Computed values

crystal & space group & system & functional & remark & base-10 logarithm of the mass-action constant for pair formation at 100 °C (dilute solution, concentrations per host atom) & base-10 logarithm of the mass-action constant for pair formation at 400 °C (dilute solution, concentrations per host atom) \\
\hline
cubic Cu & No. 225 & pair of substitutional Al and Ru atoms on the Cu sublattice, supercell size: 108 sites & PBEsol on rescaled r²SCAN geometries & not checked against measurements; only an order of magnitude, with no vibrational entropy & 4.4 & 3.0 \\